Ti2Pt2InSb (I-42d) / HSE06 + spin-orbit coupling / intrinsic electrical conductivity divided by the relaxation time at 600 K 9.2e-05 ×10¹⁸ per Ω m s / intrinsic electrical conductivity divided by the relaxation time at 900 K 0.0080 ×10¹⁸ per Ω m s
Sr$_{3}$Ir$_{2}$Ge$_{4}$ (C2/m), iridium-193 Mössbauer spectra / r2SCAN / electric quadrupole splitting at the iridium nucleus 1.36 mm/s / zz component of the Ir electric-field-gradient tensor in its principal axis system 8.01 ×10²¹ V/m² / asymmetry parameter η of the Ir EFG tensor 0.78
Ca$_{2}$C$_{3}$ (Fdd2) / r2SCAN shifted to the HSE06 gap / α$_{dir}$(589 nm) 4.6 per μm
strontium zirconate (Pnma), $\mathrm{Nb_{Zr}}$, in the growth that favours it most / r2SCAN with HSE06 band edges (remark: further charges may be stable) / midgap formation energy -1.38 eV
RbZn$_{2}$(HPO$_{4}$)(PO$_{4}$) (P-1), at 300 K / r2SCAN / heat-carrier mean free path (median) 12 nm / median lifetime of heat-carrying phonons 5.7 ps
Hf$_{2}$PtAl$_{3}$ (R-3m) / r2SCAN / zz component of the Hf electric-field-gradient tensor in its principal axis system -4.50 ×10²¹ V/m² / magnitude of e²qQ/h at the Hf site 366 MHz / highest nuclear quadrupole resonance frequency of hafnium 78.5 MHz / zz component of the Pt electric-field-gradient tensor in its principal axis system 12.1 ×10²¹ V/m² / asymmetry parameter η of the Pt EFG tensor 0.00
BaAuInGa2 (Imm2) / r2SCAN / magnitude of e²qQ/h at the Au site 103 MHz / highest nuclear quadrupole resonance frequency of gold 51.8 MHz
ScFeGe (Pnma) / r2SCAN + spin-orbit coupling / orbital magnetic moment of iron with spins along the b axis 0.063 μ_B / orbital moment of Fe for a-axis magnetisation 0.062 μ_B